DFT results

r2SCAN meta-GGA gives an O atom (bonded to 2 Ga and 2 Zn; 2.85 Å from the defect) at an O vacancy holding one H (charge +1; as H on metal; the missing O was bonded to 1 Ga and 3 Zn; nearest metals Ga at 1.7 Å, Zn at 2.1 Å, Zn at 2.1 Å, Zn at 2.3 Å and Ga at 3.0 Å) in amorphous In-Ga-Zn oxide (In:Ga:Zn = 1:3:2) (remark: such values missed their lab check; a learned potential made the glass; the sign means little, as η is near 1) a C_Q(¹⁷O) of 2.56 MHz and a ηQ of 0.92.

CCSD(T)//ωB97X-D3(BJ) gives dissociative electron capture by gaseous CoF(NH2) to give Co(NH2) + F⁻ (remark: not checked against measurements) a thermochemical threshold at 0 K of 2.23 eV.

r2SCAN meta-GGA predicts that an O atom (bonded to 1 Ga and 2 Zn; 3.99 Å from the defect) at interstitial H (charge +1; as a hydroxyl; nearest metals In at 2.6 Å, In at 2.7 Å, In at 2.7 Å, Zn at 2.8 Å and Ga at 3.2 Å) in amorphous multicomponent oxide with In, Ga and Zn cations in a mole ratio of 2:1:1 (remark: not checked against measurements; a learned potential made the glass; without the cell's charged background, about 0.2 eV higher per unit of positive charge; with the core hole its sign may differ) has a ΔEB(O 1s, initial state) with respect to the pristine-film O average of -0.16 eV and an O 1s binding energy shift in the initial-state approximation, relative to the same atom without the defect of 0.07 eV.

HSE06-D3(BJ)//r²SCAN+rVV10 gives the reaction CH3* → CH3(g) (desorption of a radical) at a surface Si atom on otherwise H-covered 4H-SiC(11-20) (a neighbouring C bears H, 1.07 nm² cell) (remark: not checked against measurements) an E_des of 3.86 eV.

transition-state theory on ωB97M-V//PBE0-D3(BJ) gives the gas-phase reaction TiMe4 + NH3 → TiMe3(NH2) + CH4 (remark: not checked against measurements; the barrier from the reactants' complex may be much higher) a log10(k_obs/s⁻¹) under pseudo-first-order conditions, 100 Pa co-reactant, 200 °C of -3.9, a log10(k_obs/s⁻¹) under pseudo-first-order conditions, 100 Pa co-reactant, 300 °C of -2.7 and a log10(k_obs/s⁻¹) under pseudo-first-order conditions, 100 Pa co-reactant, 400 °C of -1.8.

CCSD(T)//ωB97X-D3(BJ) predicts that the dissociation of gaseous CF3CO into CF3 and CO (parent molecule: trifluoroacetyl radical) (remark: not checked against measurements) has a bond dissociation energy (BDE) at 0 K of 0.21 eV.

r²SCAN+rVV10 gives a neutral Ga atom on Si's site in clean Si(001)-2×1, with its top two layers of Ge (2.36 nm² cell) (remark: this method missed its lab check; includes a rearrangement of the surface) a ΔE(9→3) under a dimer row, negative when favorable of -0.45 eV.

r²SCAN+rVV10 predicts that the etch step (*N)3SiF + HCl(g) → (*N)2SiClF + *NH (HCl breaking the Si-N back bond) on a-Si3N4 surface at coverages of 4.3 nm⁻² for NH2 and 4.3 nm⁻² for NH (at the Si that starts bonded to F at 1.61, N at 1.74, N at 1.74 and N at 1.75 Å, whose 1.74 Å bond breaks, 1.16 nm² cell) (remark: one patch of a glass that a learned potential made; one site of one small amorphous model; the saddle covers only a later part of the step; the surface is metastable, as it has a lower form) has a Si-Cl distance at the transition state (a bond that the reaction forms) of 2.75 Å, a N-H distance at the transition state (a bond that the reaction forms) of 1.05 Å, a chlorine–hydrogen separation in the transition state for the bond that breaks of 1.96 Å and a silicon–nitrogen separation in the transition state for the bond that breaks of 1.94 Å.